First-principles data

crystal & space group & case & lab value & theory & remark & result \\
\hline
VPt₃ & Pm-3m, #221 & substitutional chromium impurity at the platinum site (Cr_Pt), sublattice concentration 1/24 & - & r²SCAN & - & density of states within about 0.4 eV of the Fermi level 0.829 states/eV per atom; spin polarisation near the Fermi level 67.22 %; net spin moment of the cell 15.9 μB; largest spin moment on one atom 3.204 μB \\
ScInS₂ & R-3m, #166 & (11-20)-oriented surface, 7.4 Å slab & - & HSE & - & surface energy 0.57 J/m² \\
InAl₅As₅Sb & Cm, #8 & neutral vacancy on the arsenic sublattice (V_As) (site 2 of 5), 36 atoms per supercell & - & HISS & - & largest spin moment on one atom 0.123 μB \\
Ti4AuC2As & P-6m2 & neutral As-on-Au antisite, 32-atom cell, from the pure elements & - & r²SCAN+SOC & - & formation energy -0.67 eV \\
CaLa₂ThN₄ & I4/mmm, #139 & (1 0 0)-oriented surface, 5.1 Å slab & - & HSE & - & calculated smallest direct gap 1.716 eV \\
ordered Sn₀.₂₅Si₀.₇₅AsS & P1, #1 & - & - & HSE06+D3 & - & volume 25.2 Å³ per atom \\
Ga₄Al₃P₇ & Imm2, #44 & substitutional germanium impurity at the gallium site (Ge_Ga) (site 1 of 2), sublattice concentration 1/8 & - & r²SCAN & - & lattice constant a 3.880 Å; lattice constant b 26.97 Å; lattice constant c 5.471 Å; mean distance from the doped site to its 4 nearest neighbours 2.404 Å; change in volume per atom 0.267 % \\
orthorhombic erbium manganite & - & - & - & HSE & - & largest spin moment on one atom 3.384 μB \\
MgAg3Ga3 & R-3m & (11-20) surface, 8.3 Å film & - & HSEsol & - & calculated band gap 0.00 eV \\
monoclinic manganese metagermanate & - & (0 0 1)-oriented surface, 10.3 Å slab & - & LDA & not the ground state & magnetic moment 1.00 μB per atom \\
B-V2O5 & C2/c & Co substituting for V, 1 in 8 & - & N12 & - & net spin moment of the cell 1.997 μB; largest spin moment on one atom 0.973 μB \\
InAl4AsSb3P & Cm & - & - & GGA-PBEsol & - & formation energy -0.20 eV per atom \\
W₃RuIr₂ & P4/mmm, #123 & (1 0 1)-oriented surface, 10.7 Å slab & - & r²SCAN+SOC & - & work function 4.61 eV \\
Pd₄CuAl₃ & P4/mmm, #123 & neutral vacancy on the palladium sublattice (V_Pd) (8-fold site), 32-atom supercell, elemental reference states & - & PET-OMat-S (machine-learned potential) & - & formation energy 1.63 eV \\
Ca₅Al₄ & C2/m, #12 & - & - & SG4 & - & density of states within about 0.4 eV of the Fermi level 0.745 states/eV per atom \\
Ge₂SbTe₂Se & Pm, #6 & - & - & rVV10 & - & density of states within about 0.4 eV of the Fermi level 0.275 states/eV per atom; energy of mixing from Ge2SbSe3 and Ge2SbTe3 in the P21/m structure 1.906 meV/atom \\
calcium peroxide & Pna2₁, #33 & (0 1 0)-oriented surface, 5.4 Å slab & - & TM & doubtful: it includes the strain energy of another functional's geometry & surface energy 1.52 J/m² \\
TiSn₄S₁₀ & P-3m1, #164 & neutral titanium self-interstitial (Tiᵢ), 45 atoms per supercell & - & GAM & - & calculated widest gap near the Fermi level 0.389 eV; calculated gap between filled and empty levels 0.000 eV \\
TiNb₂Mo₅ & I4/mmm, #139 & - & - & SCAN+rVV10 & - & formation energy -0.11 eV per atom \\
In₂Al₅P₃Sb₄ & R3m, #160 & - & - & MACE-MPA-0 (machine-learned potential) & - & shear modulus (Hill average) 24.24 GPa; Young's modulus (Hill average) 64.16 GPa; elastic constant C11 97.20 GPa; elastic constant C12 44.35 GPa; elastic constant C13 38.29 GPa; elastic constant C33 109.1 GPa \\
CaLaPd₅P₂ & P4/mmm, #123 & substitutional strontium impurity at the lanthanum site (Sr_La), sublattice concentration 1/4 & - & GGA-PBEsol & - & density of states within about 0.4 eV of the Fermi level 0.278 states/eV per atom \\
CsCrI3 & Pbcn & - & CsCrI3 (β, Pbcn): ordered moment = 3.16 μB (for Cr, 1.2 K, neutron diffraction) & BLYP & - & largest spin moment on one atom 3.681 μB \\
MgAgCu2 & I4/mmm & (100) surface, 3.8 Å film & - & LDA & - & density of states within about 0.2 eV of the Fermi level 0.398 states/eV per atom \\
Sn3TeSeS2 & P-1 & - & - & GGA-PBEsol & - & calculated band gap 0.00 eV \\
BaIr₂Sn₂ & I4/mmm, #139 & (1 0 0)-oriented surface, 6.7 Å slab & - & GGA-PBEsol & - & work function 3.51 eV \\
BaPbCa₂SbBiS & I4mm, #107 & - & - & HSE & - & volume 34.3 Å³ per atom \\
AgCoF₄ & Cmmm, #65 & - & - & PBEsol+SOC & not the ground state & largest spin moment on one atom 2.993 μB; largest orbital moment on one atom, in size 0.145 μB \\
RhCu₄Zn₅ & P4/mmm, #123 & (1 1 0)-oriented surface, 8.3 Å slab & - & GGA-PBEsol & - & density of states within about 0.2 eV of the Fermi level 0.399 states/eV per atom \\
ZrSnS₃Se & Pmn2₁, #31 & - & - & rVV10 & - & lowest optical phonon at the zone centre (negative if imaginary) 23.04 cm⁻¹ \\
VMoN₂ & P-6m2, #187 & - & - & r²SCAN+D3(BJ)-ATM & - & calculated band gap 0.00 eV \\
SrAg3Ga9 & P-1 & neutral Ga vacancy (5-fold site), 26-atom cell & - & PBEsol+D3(BJ) & doubtful: a label or description may not fit the structure that was computed & density of states within about 0.4 eV of the Fermi level 0.333 states/eV per atom \\
Ba₅B₄O₁₀F₂ & C2/c, #15 & substitutional silicon impurity at the boron site (Si_B) (site 2 of 2), sublattice concentration 1/8 & - & HSE & - & lattice constant a 21.02 Å; lattice constant b 7.050 Å; lattice constant c 8.890 Å; mean distance from the doped site to its 3 nearest neighbours 1.630 Å; change in volume per atom 2.989 % \\